loss of one Cl atom from adsorbed IrCl(CO)<sub>3</sub> to the Ir(111) surface, leaving Ir(CO)<sub>3</sub>* and Cl*, at a CH<sub>3</sub> precoverage of 5.8 per nm², 1.03 nm² cell by harmonic transition-state theory on RPBE//rev-vdW-DF2 (remark: no saddle, as the path falls straight to the products; may be too fast, as any rise to the separated fragments isn't counted) => log10 of the reactive sticking probability at 300 °C, assuming no blocking by the layer -10.9
bare monoclinic HfO2(-111), Cl atom (bonded to 2 Hf of the surface) of reacted SiH3Cl (split into SiH3 (on O) and Cl (on Hf)), coverage 0.76 per nm² by r²SCAN ΔSCF on r²SCAN+rVV10 geometries (remark: not checked against measurements; other products may be lower) => Cl 2p3/2 binding energy shift relative to Cl bonded to Si in gas-phase SiH<sub>3</sub>Cl -2.85 eV, Cl 2p3/2 CLS in the initial-state approximation, relative to Cl bonded to Si in isolated SiH<sub>3</sub>Cl molecules -0.93 eV, final-state relaxation contribution to the Cl 2p3/2 chemical shift from chlorine bonded to silicon in the free SiH<sub>3</sub>Cl molecule -1.92 eV
HfF<sub>4</sub>(100) plus one HfF<sub>4</sub> unit, ligand transfer F* + BCl3 → Cl* + BFCl2, which hands Cl to the added Hf atom (originally bonded to 6 F), 1.52 nm² cell by r²SCAN+rVV10 (remark: not checked against measurements) => energy of the deepest well located, relative to the separated reactants -1.24 eV, ΔE (most strongly bound state found → separated products) 0.90 eV
amorphous In-Zn oxide (In:Zn = 2:1), O atom (bonded to 2 In and 1 Zn at 2.07 to 2.10 Å), defect-free, quenched sample 4 by HSE06 on r²SCAN geometries (remark: such values missed their lab check; a learned potential made the glass; the sign means little, as η is near 1) => ¹⁷O quadrupolar coupling constant C_Q 1.48 MHz
B-doped InAs (F-43m, 2.8×10²⁰ cm⁻³, 1.56% of In sites substituted), periodic array of neutral dopants, at the undoped r2SCAN+rVV10 lattice, no spin-orbit coupling by r²SCAN (remark: the same calculation in HSE06 missed its lab check) => calculated doping-induced band gap change between the host-like band edges -0.062 eV
ligand-loss step in which adsorbed Al(CH<sub>3</sub>CH(CH<sub>2</sub>)CH<sub>3</sub>)(EtCp) sheds its EtCp ring, which stays adsorbed, leaving Al(CH<sub>3</sub>CH(CH<sub>2</sub>)CH<sub>3</sub>)*, on the RuAl(110) surface terminated by both Al and Ru by optB88-vdW//rev-vdW-DF2 (remark: this method puts whole depositions too far uphill; an adsorbate's ring lies on the surface, and has nearly left its metal) => reaction energy at infinite separation of the adsorbed species -0.33 eV
aqueous [Mg(C10H12N2O8)(H2O)]²⁻, distorted octahedral, singlet, ligand bound by 2 amine N and 3 carboxyl O; ligand, in any protonation state: ethylenediaminetetraacetate by ωB97M-V/SMD//B3LYP-D4 with no outer waters => E<sub>HOMO</sub> -9.307 eV, orbital energy of the possibly diffuse LUMO 0.820 eV, ΔG<sub>solv</sub> (implicit solvent) -746.3 kJ/mol, molecular dipole moment referenced to the center of mass 13.84 D
adsorbate-free Ge(001)-(2×1), reaction SnH4(g) → SnH3* + H* (dissociative adsorption; SnH3 goes to the Ge atom and H to the Sn atom) at neighbouring atoms of two dimers in one row (bare Ge and bare Sn), 2.56 nm² cell by HSE06-D3(BJ)//r²SCAN+rVV10 (remark: r2SCAN+rVV10 missed its lab check on barriers; a barrierless path may exist; a lower path may exist; may be too high, as neighbouring dimers tilt alike at a saddle) => transition-state energy relative to the adsorbed state 0.81 eV, transition-state energy relative to the separated reactants 0.20 eV, E<sub>a</sub>,rev 0.30 eV
formation of SiH<sub>2</sub>ClSiCl<sub>3</sub> from SiHCl<sub>3</sub> and SiHCl via gas-phase insertion by PW6B95-D3(BJ)//ωB97X-D3(BJ) (remark: the same calculation in ωB97M-V missed its lab check on activation energies) => enthalpy of activation at 298 K (singlet pathway, from separated reactants) -2.8 kJ/mol
bare Mo(110) slab, surface Mo atom (bonded to 10 Mo, and to N of the adsorbate; 0.1 Å above the adsorbate-free surface's top heavy atom; one of 3 alike) beside intact adsorbed NH, coverage 0.89 per nm² by r²SCAN ΔSCF on r²SCAN+rVV10 geometries => BE(Mo 3d5/2) relative to the Fermi edge with single-line experimental calibration 227.91 eV, Mo 3d5/2 chemical shift referenced to the substrate's own Mo 3d5/2 line 0.02 eV, ΔBE_initial(Mo 3d5/2) vs. substrate peak 0.15 eV, screening component of the substrate-referenced molybdenum 3d5/2 binding-energy shift -0.13 eV
HfN (hafnium nitride) (Fm-3m, #225), freestanding 1.05-nm-diameter nanowire oriented along the [110] direction, 24 atoms per repeat, as Hf12N12, 300 K, current along the wire by PBEsol on rescaled r²SCAN geometries (remark: not checked against measurements; another spin state competes) => ballistic conductance G with a rigid -0.2 eV shift of the Fermi level 5.40 G₀, ballistic conductance G with a rigid -0.1 eV shift of the Fermi level 5.09 G₀, ballistic conductance G with a rigid +0.1 eV shift of the Fermi level 5.17 G₀, ballistic conductance G with a rigid +0.2 eV shift of the Fermi level 4.64 G₀
amorphous SiO2 with 4.1 OH per nm², O atom (in C4H10AlO; bonded to C and Al; accepting 2 H bonds from O) of the adsorbed product of the step O-H* + AlMe2(OiPr) → O-AlMe(OiPr)* + CH4, coverage 0.69 per nm² by PBEsol ΔSCF on r²SCAN+rVV10 geometries (remark: its lab check passed, but had no case like this; one small patch, and a learned potential made the glass; the surface is metastable, as it has a lower form; the product may have lower forms) => O 1s core ionization energy (relative to the vacuum level of the surface with no adsorbate, calibrated using one experimental peak) 537.18 eV, O 1s chemical shift referenced to the substrate's own O 1s line -0.98 eV